Computed values

1. amorphous Al2O3 with 7.2 OH per nm², reaction O-H* + HfCl4 → O-HfCl3* + HCl at a full inhibitor layer of bis(dimethylamino)dimethylsilane (bound by SiMe2(NMe2)2 + H* → SiC4H12N* + C2H7N; 1.8 per nm²), 1.11 nm² cell, gas at 10 Pa: transition-state theory on r²SCAN+rVV10 (remark: not checked against measurements; a lower path may exist; from a constrained structure, not a true saddle; one patch of a glass that a learned potential made; the separated products may be too high; the slab has a lower form; the top may be a constrained point on the way into the layer; with estimated vibrations) base-10 logarithm of the per-site net rate in s⁻¹ at 150 °C, assuming no competing reactions -1.8, base-10 logarithm of the per-site net rate in s⁻¹ at 250 °C, assuming no competing reactions 0.8
2. bare W(110), reaction Ru(tmm)(CO)3 → C7H5O3Ru* + H* (by C-H scission; Ru(tmm)(CO)3 = tricarbonyl(trimethylenemethane)ruthenium) at a full inhibitor layer of pyridine (bound by pyridine → C5H4N* + ½ H2; 4.7 per nm²), 1.48 nm² cell, gas at 10 Pa: transition-state theory on r²SCAN+rVV10 (remark: not checked against measurements; assumes that the H is carried off; from a constrained structure, not a true saddle; the inhibitors move aside, over an unknown barrier; the top may be a constrained point on the way into the layer; with estimated vibrations) base-10 logarithm of the per-site net rate in s⁻¹ at 150 °C, assuming no competing reactions -25.4, base-10 logarithm of the per-site net rate in s⁻¹ at 250 °C, assuming no competing reactions -21.2
3. amorphous Ta2O5 with 4.7 OH per nm², functionalized through O-H* + Ru(cymene)(chd) → O-Ru(cymene)(chd·H)*, chd = cyclohexadiene, reaction Ru(cymene)(chd·H)* + H2 → Ru(chd·H)(H2)* + cymene (with the co-reactant's H-H bond parted), 1.27 nm² supercell, gas pressure 10 Pa: transition-state theory on rev-vdW-DF2//r²SCAN+rVV10 (remark: not checked against measurements; a lower path may exist; an approximate top, which may be no true saddle; an unconfirmed saddle; one patch of a glass that a learned potential made; the slab has a lower form; with estimated vibrations) base-10 logarithm of the per-site net rate in s⁻¹ at 150 °C, assuming no competing reactions -9.8, base-10 logarithm of the per-site net rate in s⁻¹ at 250 °C, assuming no competing reactions -7.3, base-10 logarithm of the per-site net rate in s⁻¹ at 350 °C, assuming no competing reactions -5.6, base-10 logarithm of the per-site net rate in s⁻¹ at 450 °C, assuming no competing reactions -4.3
4. a-WO3 with 4.1 OH/nm² (W native oxide model), reaction Mo(PhEt)2 → C16H19Mo* + H* (by C-H scission; Mo(PhEt)2 = bis(ethylbenzene)molybdenum), 1.46 nm² supercell, gas pressure 10 Pa: transition-state theory on optB88-vdW//r²SCAN+rVV10 (remark: r2SCAN+rVV10 missed its lab check on sticking probabilities; a by-product's leaving isn't counted; a lower path may exist; a structure isn't fully relaxed; an electron probably moves on adsorption; an upper limit; one patch of a glass that a learned potential made; the adsorbed molecule is an ion; with estimated vibrations) base-10 logarithm of the per-site net rate in s⁻¹ at 150 °C, assuming no competing reactions -28.1, base-10 logarithm of the per-site net rate in s⁻¹ at 250 °C, assuming no competing reactions -20.6, base-10 logarithm of the per-site net rate in s⁻¹ at 350 °C, assuming no competing reactions -15.8, base-10 logarithm of the per-site net rate in s⁻¹ at 450 °C, assuming no competing reactions -14.1
5. clean (0001) facet of Ru, reaction Ru(tmm)(CO)3 → Ru(tmm)(CO)2* + CO* (Ru(tmm)(CO)3 = tricarbonyl(trimethylenemethane)ruthenium) at a full inhibitor layer of butylsilane (bound by SiH3(nBu) → SiC4H10* + H2; 6.3 per nm²), 1.57 nm² supercell, gas pressure 10 Pa: transition-state theory on r²SCAN+rVV10 (remark: not checked against measurements; from a constrained structure, not a true saddle; other bonds change too; the final products' energy is unknown; the inhibitors move aside, over an unknown barrier; the reference layer relaxed to a lower form; with estimated vibrations) base-10 logarithm of the per-site net rate in s⁻¹ at 150 °C, assuming no competing reactions -79.0, base-10 logarithm of the per-site net rate in s⁻¹ at 250 °C, assuming no competing reactions -64.2, base-10 logarithm of the per-site net rate in s⁻¹ at 350 °C, assuming no competing reactions -54.0
6. ZnO(0001) (wurtzite, hydroxylated, bridging OH 5.6/nm²), reaction O-H* + Ru(EtCp)2 → O-Ru(EtCp)* + EtCpH (Ru(EtCp)2 = bis(ethylcyclopentadienyl)ruthenium) at a full inhibitor layer of aniline (bound by aniline + OH* → C6H6N* + H2O; 4.9 per nm²), less one molecule per cell,, 1.44 nm² supercell, gas pressure 10 Pa: transition-state theory on HSE06-D3(BJ)//r²SCAN+rVV10 (remark: not checked against measurements; from a constrained structure, not a true saddle; the final products' energy is unknown; the polar slab has an unscreened field; with estimated vibrations) base-10 logarithm of the per-site net rate in s⁻¹ at 150 °C, assuming no competing reactions -67.1, base-10 logarithm of the per-site net rate in s⁻¹ at 250 °C, assuming no competing reactions -54.6, base-10 logarithm of the per-site net rate in s⁻¹ at 350 °C, assuming no competing reactions -46.0
7. low-cristobalite SiO2(101) carrying 4.9 single (non-geminal) silanols per nm², reaction O-H* + MoCl5 → O-MoCl4* + HCl at a full inhibitor layer of (dimethylamino)trimethylsilane (bound by SiMe3(NMe2) + H* → SiC3H9* + C2H7N; 2.5 per nm²), less one molecule per cell,, 1.63 nm² supercell, gas pressure 10 Pa: transition-state theory on rev-vdW-DF2//r²SCAN+rVV10 (remark: not checked against measurements; an unconfirmed saddle; with estimated vibrations) base-10 logarithm of the per-site net rate in s⁻¹ at 250 °C, assuming no competing reactions -1.0, base-10 logarithm of the per-site net rate in s⁻¹ at 400 °C, assuming no competing reactions -1.2, base-10 logarithm of the per-site net rate in s⁻¹ at 550 °C, assuming no competing reactions -1.3
8. Si(100)-(2×1), with one NH2 and one H on each dimer, and every NH2 on the same side of the row, reaction N-H* + RuO4 → N-RuO3(OH)*, 1.18 nm² cell, gas at 10 Pa: transition-state theory on r²SCAN+rVV10 (remark: this method missed its lab check on sticking probabilities; a lower, reacted state exists; an electron probably moves on adsorption; the product can fall back, so it assumes a further step that takes 1 s; with estimated vibrations) base-10 logarithm of the per-site net rate in s⁻¹ at 150 °C, assuming no competing reactions -16.9, base-10 logarithm of the per-site net rate in s⁻¹ at 250 °C, assuming no competing reactions -16.2, base-10 logarithm of the per-site net rate in s⁻¹ at 350 °C, assuming no competing reactions -15.7, base-10 logarithm of the per-site net rate in s⁻¹ at 450 °C, assuming no competing reactions -15.4